Simulation summary

[r2SCAN] Ni3ZnGa3 (R-3m): quadrupole coupling size (Zn) = 18.4 MHz, highest NQR line (Zn) = 5.51 MHz, field gradient Vzz (Ga) = 8.30 ×10²¹ V/m², field gradient's asymmetry (Ga) = 0.28, quadrupole coupling size (Ga) = 34.3 MHz, highest NQR line (Ga) = 17.4 MHz
[r2SCAN] Y3Pt2CuIn3 (P-62m): interband ε2 (3 eV) = 13, interband ε2 (5 eV) = 7.3
[r2SCAN+rVV10] Cs2NaBiBr6 (P2_1/c): quadrupole coupling size (Na) = 0.260 MHz, highest NQR line (Na) = 0.131 MHz, field gradient Vzz (Bi) = 0.50 ×10²¹ V/m², field gradient's asymmetry (Bi) = 0.60, quadrupole coupling size (Bi) = 5.09 MHz, highest NQR line (Bi) = 0.822 MHz
[r2SCAN] BaMg6In4 (P-6m2): interband ε2 (0.5 eV) = 59, interband ε2 (0.75 eV) = 54, interband ε2 (1 eV) = 45, interband ε2 (1.25 eV) = 40, interband ε2 (1.5 eV) = 35, interband ε2 (2 eV) = 33
[r2SCAN] CaTi2TeO8 (C2/m): electron mass (along b) = 0.95 m_e, electron mass (along a) = 1.0 m_e, electron mass (normal to the ab plane) = 8.0 m_e
[r2SCAN+rVV10] C8H12Br4Se (P-1): mean Bader basin volume (C) = 7.9 Å³, mean Bader basin volume (H) = 5.9 Å³, mean Bader basin volume (Se) = 25.5 Å³, mean Bader basin volume (Br) = 35.8 Å³
[r2SCAN] Mg3Pd4Ga2 (P-3m1): mean Bader charge (Mg) = 1.57 e, mean Bader charge (Pd) = -1.23 e, mean Bader charge (Ga) = 0.11 e
[HSE06] Sb2OS2 (P4/nmm): calculated band gap = 0.47 eV
[r2SCAN] LaCo2SnN (Cmcm): quadrupole coupling size (N) = 0.848 MHz, highest NQR line (N) = 0.674 MHz
[r2SCAN] Ca2Pt3CuAs4 (P-4m2): unscreened plasma energy of free electrons = 4.20 eV, least unscreened plasma energy over polarisations = 3.29 eV, lowest plasmon = 15.97 eV, plasmonic quality −ε1/ε2 at 633 nm = 0.57, sunlight absorbed by an opaque piece = 43 %, daylight through a 10 nm film = 48 %
[r2SCAN] ScNiRhIr (Pmmm): electrons per atom (filled shells, Ir 5d) = 8.0, band centre from the Fermi level (filled shells, Ir 5d) = -2.79 eV
[r2SCAN] Y2RhAu (P4/mmm): states at the Fermi level = 0.55 per eV per atom
[r2SCAN] CsReO2Cl4 (P2_1/c): hole mass (at 16° from a) = 6.9 m_e, hole mass (along b) = 18 m_e, hole mass (at 16° from the normal to the ab plane) = 20 m_e
[r2SCAN] Li2PtP2 (P4/mbm): volume = 14.9 Å³/atom
[r2SCAN] LaRhGa (P4/nmm): energy of formation = -0.84 eV/atom
[r2SCAN] HfMo3 (Immm): elastic constant (C44) = 112 GPa, elastic constant (C55) = 68.5 GPa, elastic constant (C66) = 67.2 GPa